Calculated properties

Compound & Space group & Theory & Calculated band gap [eV] \\
\hline
Cu₂SiSe₃ & Cc & HSE06 hybrid DFT & 1.45 \\
LiCsI₂ & Cmc2₁ & G0W0 with spin-orbit coupling & 6.14 \\
Cs₂SbF₇ & Fm3̄m & HSE06 hybrid DFT & 2.43 \\
Rb2Cu2TiSe4 & C222 & HSE06 with spin-orbit coupling & 2.19 \\
YCa₃BC₅ & Pm & HSE06 hybrid DFT & 1.30 \\
ThSiP4 & P21 & r2SCAN meta-GGA & 0.00 \\
ZrHfSr₂O₆ & P2₁/c & r2SCAN meta-GGA & 4.44 \\
TlCrS2 & R-3m & HSE06 hybrid DFT & 0.23 \\